crystal; symmetry; system; functional; result
AgScSe2; I-42d; -; DFT-PBEsol; mean electron mass 0.95 m_e
TaInS2; P-6m2; -; DFT-HSE06; volume 21 Å³/atom
1T-palladium diselenide; P-3m1; at a pressure of 15 GPa; DFT (LDA); "density of states within about 0.2 eV of the Fermi level 0.400 states/eV per atom; mean Fermi velocity 6.492 10⁵ m/s"
CsKRb2Li4Te4; I4mm; -; rev-vdW-DF2; calculated smallest direct gap 2.191 eV
Sn2Pb2SSe2Te; Pmm2; -; DFT-r2SCAN; mean distance from Sn to its 6 nearest neighbours 3.125 Å
CuCl3; C2/m; ε_[001] = -2.4%, uniaxial; EV93; net moment 0.0 μB/atom
Tl2ZnGeS4; I-42m; -; PET-MAD-S 1.6 (machine-learned potential); energy of formation -0.6 eV/atom
MgSn2S3; I4/mmm; -; DFT-PBEsol; volume 22 Å³/atom